At the DFT (r2SCAN) level, interstitial O in Ni2Si (space group Pnma) (most stable site, O next to 2 Si and 4 Ni) shows a vibrational energy ħω of O in the fixed host (lowest of three modes) of 22 meV, a vibrational energy ħω of O in the fixed host (middle of three modes) of 44 meV and a vibrational energy ħω of O in the fixed host (highest of three modes) of 73 meV. At the RPBE level, O at an interstitial site in Co (space group Fm-3m, cubic) (ferromagnetic state, most favorable site, O–Co coordination number 6) shows a vibrational energy ħω of O in the fixed host (lowest of three modes) of 51 meV, a vibrational energy ħω of O in the fixed host (middle of three modes) of 51 meV and a vibrational energy ħω of O in the fixed host (highest of three modes) of 51 meV. According to DFT (r2SCAN), O at an interstitial site in Al1 Sc1 (space group Pm-3m, cubic) (most stable position, O coordination: 2 Al + 4 Sc) has a vibrational energy ħω of O in the fixed host (lowest of three modes) of 42 meV, a vibrational energy ħω of O in the fixed host (middle of three modes) of 42 meV and a vibrational energy ħω of O in the fixed host (highest of three modes) of 64 meV. According to RPBE, the O–vacancy complex in Ni (space group Fm-3m, cubic) (FM state, O 4-fold coordinated to Ni) has a vibrational energy ħω of O in the fixed host (lowest of three modes) of 33 meV, a vibrational energy ħω of O in the fixed host (middle of three modes) of 37 meV and a vibrational energy ħω of O in the fixed host (highest of three modes) of 37 meV.